Simulation summary

Calculations on AlGa3TiO8 in Cm, #8 with hybrid DFT (HSE06) yield a calculated bandgap energy of 4.34 eV.
Calculations on CaF2 in Fm-3m with hybrid DFT (HSE06) yield a calculated bandgap energy of 9.40 eV. In the lab, CaF2 (Fm-3m) shows a band gap of 12.0 eV (fluorite).
Calculations on ordered Mg0.25Zn0.75Se0.25Te0.75 in Pmm2, #25 with DFT (r2SCAN) yield a cell length a of 4.311 Å, a lattice parameter b of 8.574 Å, a cell parameter along the c axis of 6.090 Å, a density of 5.032 g/cm³ and an average nearest-neighbour interatomic distance of 2.573 Å.
Calculations on H2SeCl in P1, #1 (at a pressure of 4 GPa) with HSE06+D3(BJ) yield a V/N of 15.0 Å³ per atom.
Calculations on Cs2P2S5O in Imm2, #44 with PBEsol+D3(BJ) yield a heat of formation of -1.08 eV per atom.
With DFT (PBEsol), we obtain for Cd2Pt3Si in R-3m a K_0 of 180 GPa.
With PET-OMat-S (machine-learned potential), we obtain for Ti2Ru4AgAl3 in P4mm, #99 an isotropic shear modulus μ (Hill approximation) of 72.01 GPa, a polycrystalline Young's modulus (Hill) of 187.2 GPa, an elastic modulus C11 of 291.9 GPa, an elastic modulus C12 of 102.8 GPa, an elastic modulus C13 of 125.4 GPa and an elastic modulus C33 of 163.7 GPa.
With DFT (r2SCAN), we obtain for copper germanium sulphide in Imm2, #44 a D(E) averaged from about 0.2 eV below to about 0.2 eV above E_F of 0.060 states/eV per atom, an isotropic shear modulus μ (Hill approximation) of 35.41 GPa, a polycrystalline Young's modulus (Hill) of 92.85 GPa, a Poisson's ratio (Voigt–Reuss–Hill average) of 0.311, a longitudinal acoustic velocity (polycrystalline average) of 5.370 km/s and an aggregate shear-wave velocity V_S of 2.812 km/s. Experiment gives Cu2GeS3 (high-temperature cubic, F-43m) a longitudinal speed of sound of 5.66 km/s (polycrystal, ultrasonic).
With DFT (PBEsol), we obtain for La2AsTe in R-3m, #166 an electrical resistivity at 300 K of 24.7 μΩ·cm.
With DFT (LDA), we obtain for CaMgFe4O6 in C2/m a net spin moment of 1.33 μB/atom.
Calculations on GaAl2P3 in Imm2, #44 with DFT (r2SCAN) yield a V/N of 20.4 Å³ per atom.
With MACE-MPA-0 (machine-learned potential), we obtain for Sn3O4 in P21/c (remark: doubtful: it includes the strain energy of another functional's geometry) a heat of formation of -1.59 eV per atom.
Calculations on titanium(IV) telluride in P63mc, #186 (+3% equibiaxial strain in (0001)) with HSE06+D3(BJ) yield a D(E) averaged from about 0.2 eV below to about 0.2 eV above E_F of 0.335 states/eV per atom, a total energy per atom referenced to zero strain of 11.93 meV atom⁻¹ and an average in-plane stress (σ_xx + σ_yy)/2 (tensile > 0) of 2.670 GPa.
With DFT (r2SCAN), we obtain for BiSbNb2O8 in P-1, #2 a relative permittivity ε_r (electronic contribution, averaged over directions) of 5.433 and a static refractive index n(0) averaged over directions of 2.331.
With PET-MAD-S 1.6 (machine-learned potential), we obtain for cubic perovskite rubidium calcium trichloride a V/N of 31.0 Å³ per atom.
Calculations on SrAl4O7 in C2/c (+2% uniaxial strain along [010], other dimensions held) with hybrid DFT (HSE06) yield a calculated bandgap energy of 5.35 eV. In experiments on SrAl4O7 (C2/c), the optical gap is 5.11 eV (powder, doped with 15% Dy3+, combustion synthesis, UV absorption).
With rVV10, we obtain for SnPtS3Se in Cm, #8 (+2% axial strain in the [001] direction) a total energy per atom referenced to zero strain of 3.030 meV atom⁻¹ and a uniaxial stress (+ tensile, − compressive) of 2.185 GPa.
Calculations on MgPbHg2S4 in I-42m with HISS (remark: without LO-TO splitting) yield a highest Γ-point phonon frequency of 330 1/cm.
Calculations on MgPb4Se2S3 in Imm2, #44 with DFT (PBEsol) yield an average distance between Se and its 6 nearest neighbours of 2.977 Å.
With r2SCAN+rVV10, we obtain for TaNi5 in F-43m (+2.4% uniaxial strain along [111]) a D(E) averaged from about 0.2 eV below to about 0.2 eV above E_F of 0.715 states/eV per atom.
With hybrid DFT (HSE06), we obtain for CoNiAl2 in P4/mmm, #123 a heat of formation of -0.69 eV per atom.
With PET-MAD-S 1.6 (machine-learned potential), we obtain for zinc-blende Si0.5Ge0.5 (+1.2% equibiaxial strain in (110)) a frequency of the lowest Γ-point optical mode (negative values denote imaginary frequencies) of 400.2 1/cm, a lattice thermal conductivity at 300 K, averaged over x, y and z of 131.7 W/mK and an isotopically pure lattice thermal conductivity κ_pure at 300 K, averaged over x, y and z of 190.7 W/mK.
Calculations on Cu2ThBr6 in P-31m with BEEF-vdW yield a V/N of 30.9 Å³ per atom.
With DFT (r2SCAN), we obtain for Li2SrSiO4 in I-42m a heat of formation of -2.89 eV per atom.